vdW-DF gives D03 Mg3Y a DOS within ~0.2 eV of E_F of 0.472 states/eV per atom and a ⟨v_F⟩ of 6.218 10⁵ m/s.